Simulation summary

## AgCo₂Ir (112̄0) [R3̄m, No. 166], 5.3 Å slab
r²SCAN results
surface energy σ: 1.9 J/m^2

## Ta3MoAs3P [Cm], (010) surface, 5.0 Å film
r²SCAN results
electronic DOS in a window of about ±0.2 eV centered on the Fermi energy: 0.463 states/eV per atom

## Ti2Co3Ir3 [R-3m]
optB88-vdW results
electronic DOS in a window of about ±0.4 eV centered on the Fermi energy: 1.169 states/eV per atom

## full-Heusler GaNi₂Zr (110), 8.5 Å slab
GGA-PBEsol results
surface energy σ: 1.8 J/m^2

## GdCoPb2Si [Fmm2]
GGA-PBEsol results
a-axis lattice constant: 6.469 Å
lattice parameter b: 6.478 Å
c-axis length: 10.32 Å
calculated density: 10.12 g/cm^3
⟨d_NN⟩: 2.521 Å
⟨d_NN⟩ for Si: 2.109 Å

## Y4Ag2InGa [R-3m], (11-20) surface, 7.7 Å film
r²SCAN+D3(BJ)-ATM results
theoretical electronic band gap: 0.0 eV

## In₈Ag₄La [C2/m, No. 12], Pt atom occupying an Ag lattice site (site 2 of 2), 12.5% Pt doping
HSE06 results
electronic DOS in a window of about ±0.4 eV centered on the Fermi energy: 0.299 states/eV per atom

## Zn₇Ag₅La [C2, No. 5]
GGA-PBEsol results
theoretical electronic band gap: 0.0 eV